DFT results

## 2-atom Co nanocluster on the CH<sub>3</sub>-capped Si(111) surface, one CH<sub>3</sub> per top Si atom, lowest heaped or upright form
r²SCAN+rVV10 results
remark: may include a change of the surface itself
min. d(Co–Co), intracluster: 2.18 Å
min. distance to a surface hydrogen atom: 1.87 Å
total Bader charge of the cluster: 0.04 e
cluster net spin magnetic moment from Hirshfeld analysis: 4.0 Bohr magnetons
cluster–substrate binding energy excluding the relaxation of the detached cluster (positive = bound): 0.73 eV

## 2-atom cobalt nucleus on the clean MgO(100) surface, lowest heaped or upright form
r²SCAN+rVV10 results
min. d(Co–Co), intracluster: 2.18 Å
min. distance to a surface oxygen atom: 1.86 Å
total Bader charge of the cluster: -0.14 e
cluster net spin magnetic moment from Hirshfeld analysis: 4.0 Bohr magnetons
cluster–substrate binding energy excluding the relaxation of the detached cluster (positive = bound): 1.83 eV

## 2-atom Co cluster on α-SiO<sub>2</sub>(101) (cristobalite) with a surface F density of 4.9 nm⁻², lowest flat-lying form
r²SCAN+rVV10 results
remark: the flat form isn't level
min. d(Co–Co), intracluster: 2.17 Å
min. distance to a surface oxygen atom: 2.05 Å
total Bader charge of the cluster: 0.56 e
cluster net spin magnetic moment from Hirshfeld analysis: 4.0 Bohr magnetons
cluster–substrate binding energy excluding the relaxation of the detached cluster (positive = bound): 0.86 eV

## Co_6 on TiN(111) whose next N layer is fully replaced by NH, lowest heaped or upright form
r²SCAN+rVV10 results
remark: an idealized termination
min. d(Co–Co), intracluster: 2.35 Å
min. distance to a surface nitrogen atom: 1.88 Å
total Bader charge of the cluster: 1.59 e
cluster net spin magnetic moment from Hirshfeld analysis: 6.9 Bohr magnetons
cluster–substrate binding energy excluding the relaxation of the detached cluster (positive = bound): 6.56 eV

## clean m-HfO<sub>2</sub>(-111) surface with an adsorbed Co_5 cluster, lowest heaped or upright form
r²SCAN+rVV10 results
min. d(Co–Co), intracluster: 2.19 Å
min. distance to a surface oxygen atom: 1.93 Å
total Bader charge of the cluster: 0.50 e
cluster net spin magnetic moment from Hirshfeld analysis: 10.8 Bohr magnetons
cluster–substrate binding energy excluding the relaxation of the detached cluster (positive = bound): 6.35 eV

## 3-atom Co cluster on the Ru(0001) surface, lowest flat-lying form
r²SCAN+rVV10 results
min. d(Co–Co), intracluster: 2.47 Å
min. distance to a surface ruthenium atom: 2.44 Å
total Bader charge of the cluster: 0.48 e
cluster net spin magnetic moment from Hirshfeld analysis: 6.5 Bohr magnetons
cluster–substrate binding energy excluding the relaxation of the detached cluster (positive = bound): 8.72 eV

## 6-atom cobalt cluster supported on monolayer HfS<sub>2</sub> in the 1T phase, lowest flat-lying form
r²SCAN+rVV10 results
remark: the flat form isn't level
min. d(Co–Co), intracluster: 2.38 Å
min. distance to a surface sulfur atom: 2.11 Å
total Bader charge of the cluster: 1.34 e
cluster net spin magnetic moment from Hirshfeld analysis: 8.6 Bohr magnetons
cluster–substrate binding energy excluding the relaxation of the detached cluster (positive = bound): 9.06 eV

## cobalt cluster (n = 4) on a monolayer WS<sub>2</sub> support, lowest heaped or upright form
r²SCAN+rVV10 results
min. d(Co–Co), intracluster: 2.36 Å
min. distance to a surface sulfur atom: 2.10 Å
total Bader charge of the cluster: 1.12 e
cluster net spin magnetic moment from Hirshfeld analysis: 6.1 Bohr magnetons
cluster–substrate binding energy excluding the relaxation of the detached cluster (positive = bound): 4.35 eV

## 6-atom Co cluster on the Ta(110) surface, lowest flat-lying form
r²SCAN+rVV10 results
remark: its magnetic state differs between methods
min. d(Co–Co), intracluster: 2.41 Å
min. distance to a surface tantalum atom: 2.40 Å
total Bader charge of the cluster: -2.43 e
cluster net spin magnetic moment from Hirshfeld analysis: 10.5 Bohr magnetons
cluster–substrate binding energy excluding the relaxation of the detached cluster (positive = bound): 17.86 eV

## a 2-atom Co cluster on bare NiSi(010), in the setting Pnma, whose b is the shortest axis, lowest form found, including any reaction with the surface
r²SCAN+rVV10 results
remark: may include a change of the surface itself; it reacts with the surface, and a lower structure may well be missing; the thin slab distorts; the surface is metastable, as it has a lower form
min. d(Co–Co), intracluster: 2.87 Å
min. distance to a surface silicon atom: 2.21 Å
total Bader charge of the cluster: -0.34 e
cluster net spin magnetic moment from Hirshfeld analysis: 2.6 Bohr magnetons
cluster–substrate binding energy excluding the relaxation of the detached cluster (positive = bound): 8.73 eV

## Co3 supported on (2×1)-reconstructed Si<sub>0.5</sub>Ge<sub>0.5</sub>(100) with a single H bonded to each atom of every surface dimer, lowest form found, including any reaction with the surface
r²SCAN+rVV10 results
remark: an atom lies within the surface; it reacts with the surface, and a lower structure may well be missing; its magnetic state differs between methods
min. d(Co–Co), intracluster: 2.34 Å
min. distance to a surface hydrogen atom: 1.64 Å
total Bader charge of the cluster: 0.18 e
cluster net spin magnetic moment from Hirshfeld analysis: 4.5 Bohr magnetons
cluster–substrate binding energy excluding the relaxation of the detached cluster (positive = bound): 7.36 eV

## 5-atom Co cluster on the Cu(111) surface, lowest heaped or upright form
r²SCAN+rVV10 results
min. d(Co–Co), intracluster: 2.31 Å
min. distance to a surface copper atom: 2.38 Å
total Bader charge of the cluster: 0.50 e
cluster net spin magnetic moment from Hirshfeld analysis: 10.6 Bohr magnetons
cluster–substrate binding energy excluding the relaxation of the detached cluster (positive = bound): 7.80 eV

## supported Co_3 cluster on bare c-TaN(100) with a distorted substrate, lowest flat-lying form
DFT-PBEsol results
remark: a soft, vacancy-free slab, unlike the real crystal
min. d(Co–Co), intracluster: 2.37 Å
min. distance to a surface nitrogen atom: 1.79 Å
total Bader charge of the cluster: -0.39 e
cluster net spin magnetic moment from Hirshfeld analysis: 3.0 Bohr magnetons
cluster–substrate binding energy excluding the relaxation of the detached cluster (positive = bound): 8.37 eV